Computed values

Calculations on TiTaSi₂ (#187) (-1.2% uniaxial strain along [001]) with DFT-PBEsol yield a N(E) within ~0.2 eV of EF of 0.432 states/eV per atom and a mean magnitude of the group velocity on the Fermi surface of 6.347 10⁵ m/s.
With DFT-PBEsol, we obtain for Ge₂HfTiO₈ (#71) a volume of 10.4 Å³/atom.
Calculations on C49 ZrSi₂ (+0.5% biaxial strain in the (001) plane) with DFT (LDA) yield a N(E) within ~0.2 eV of EF of 0.233 states/eV per atom.
With PET-OMat-S (machine-learned potential), we obtain for CdHgZnTe₃ (#156) a C44 of 13.61 GPa, a Poisson's ratio from the Hill-averaged bulk and shear moduli of 0.314, a longitudinal acoustic velocity (polycrystalline average) of 3.019 km/s, a transverse wave speed cT in a polycrystalline solid of 1.571 km/s and a θD^el of 161.2 K.
With DFT-PBEsol, we obtain for VNbO₄ (#109) (spins alternating (001) planes) a volume of 10.8 Å³/atom.
With DFT-PBEsol, we obtain for Ti₂TaNbO₈ (#6) (+1.6% biaxial strain in the (100) plane) a strain energy per atom of 4.215 meV per atom and an average in-plane normal stress (+ tensile, − compressive) of 3.963 GPa.
Calculations on Li₂Mn₃NbO₈ (#9) with DFT-r2SCAN yield a magnetic moment per atom of 0.00 μB/atom.
Calculations on B4 MgO (+2.25% biaxial strain in the (0001) plane, other dimensions held) with DFT-PBE yield a nearest-neighbor distance averaged over all atoms of 2.025 Å, a shortest center-to-vertex distance in the O coordination polyhedron of 2.025 Å and a maximum first-shell O–neighbour separation r_max of 2.030 Å.
With MACE-MPA-0+D3(BJ) (machine-learned potential), we obtain for Mo2Se3Te (P3m1) a volume of 21.3 Å³/atom.
With DFT-r2SCAN, we obtain for HfVS₄ (#11) a volume of 18.4 Å³/atom.
With DFT-PBE, we obtain for EuGa₂S₂Se₂ (#6) an E_f of -1.07 eV per atom.
With DFT-r2SCAN, we obtain for Zr₂Ti₂NbN₅ (#71) a maximum first-shell Zr–neighbour separation r_max of 2.295 Å.
With DFT-PBEsol, we obtain for Sn₂Ge₃SiN₈ (#12) (+1.6% uniaxial strain along [100]) a theoretical minimum direct band gap of 0.952 eV.
With DFT (LDA), we obtain for InAl2As3 (P3m1) a C33 of 134.2 GPa and a C44 of 31.22 GPa.
With PET-OMAD-S (machine-learned potential), we obtain for Nb4AlC3 (P63/mmc) (-2.25% biaxial strain in the (11-20) plane) a volume of 12.4 Å³/atom.
With PBE+U, we obtain for ordered Mg₀.₅Zn₀.₅O (#187) (-2.25% biaxial strain in the (10-10) plane) an electron band mass of 0.27 m_e.
Calculations on MnHI (#194) with DFT-PBE yield a magnetic moment per atom of 1.66 μB/atom.
With DFT-PBE, we obtain for W₂Ti (#139) a volume of 16.1 Å³/atom.
Calculations on Sc₂InAlN₄ (#166) (+2% uniaxial strain along [0001]) with DFT-PBEsol yield a total (electronic + ionic) dielectric constant of 39.2.
With DFT-PBE, we obtain for GaAl₂NP₂ (#156) a calculated density of 3.193 g/cc, a nearest-neighbor distance averaged over all atoms of 2.171 Å, a unit-cell edge length a of 3.635 Å, a lattice constant c of 9.075 Å and a mean distance d_avg of the 4 nearest atoms from the P site of 2.314 Å.
Calculations on PbCdSSe (#156) (-0.5% uniaxial strain along [11-20]) with HSE06@PBE yield a theoretical minimum direct band gap of 1.359 eV.
With r2SCAN+D4, we obtain for Mg3Zn2CdS3Se3 (P31m) (+2.4% uniaxial strain along [0001]) a volume of 23.7 Å³/atom.
Calculations on AsGaSe2Te (R3m) with rev-vdW-DF2 yield a N(E) within ~0.2 eV of EF of 0.171 states/eV per atom.
With PET-MAD-S 1.6 (machine-learned potential), we obtain for LaIr₃Pb₂ (#191) a C44 of 49.34 GPa, a Poisson's ratio from the Hill-averaged bulk and shear moduli of 0.306, a longitudinal acoustic velocity (polycrystalline average) of 3.939 km/s, a transverse wave speed cT in a polycrystalline solid of 2.084 km/s and a θD^el of 251.0 K.